compound & space group & case & method & remark & IP [eV] & experimental value \\
\hline
(11-20) ordered Sn0.25Ge0.75 surface & #160 & 4.2 Å film, hydrogen-capped & r2SCAN+rVV10 & - & 5.12 & - \\
PtS2Se2Zr & #6 & nanosheet, 1 layer & PBE+D3(BJ) & doubtful & 5.52 & - \\
As2Se3 & - & nanosheet & HSE06@PBE & - & 5.58 & - \\
(0001) beta-N4Si3 surface & #176 & 4.4 Å film & HSE06@PBE & - & 6.74 & - \\
(010) AuLi3S2 surface & #72 & 5.6 Å film & DFT (PBE) & - & 4.30 & - \\
(111) vacancy-ordered double perovskite Cs2I6Sn surface & - & 20.9 Å film & AM05 & - & 5.41 & Cs2I6Sn (Fm-3m): ionisation energy = 5.92 eV (approximate value, X-ray photoelectron spectroscopy) \\
(010) As2GeOSi surface & #9 & 12.7 Å film & DFT (PBEsol) & - & 5.21 & - \\
CdZnSe2 & R3m & (11-20) surface, 10.3 Å film & AM05 & - & 5.70 & - \\
(110) S4SnTi surface & #74 & 7.5 Å film & DFT (PBE) & - & 6.08 & - \\
(001) RuS2 surface & #58 & 19.8 Å film & DFT (r2SCAN) & - & 5.01 & - \\
(010) N2OSiTi surface & #9 & 11.6 Å film & DFT (PBEsol) & - & 5.23 & - \\
(001) O4WZn surface & #13 & 7.4 Å film & optB88-vdW & - & 7.87 & - \\
(100) InN6Sc5 surface & #12 & 14.3 Å film & optB88-vdW & - & 3.75 & - \\
(11-20) ordered GaP0.6As0.4 surface & #160 & 7.9 Å film & DFT (LDA) & - & 5.30 & - \\
Ge2HSi2 & - & nanosheet, with F for the outermost H & HSE06@PBE & - & 7.00 & - \\
ordered W0.5Mo0.5O3 & #6 & nanosheet, 2 layers & HSE06@PBE & doubtful & 8.76 & - \\